Simulation summary

Formula	Symmetry	Method	Result	measured
beta-AgVO3	#8	DFT-HSE06	computed smallest valence-to-conduction band separation at the same k-point 3.40 eV; ρ_calc 4.95 g/cm³; formation energy with respect to competing phases 28 meV atom⁻¹	AgVO3 (orthorhombic): density 5200 kg/m³
MgCdZn2S4	I-42m	DFT-r2SCAN	computed smallest valence-to-conduction band separation at the same k-point 2.61 eV	-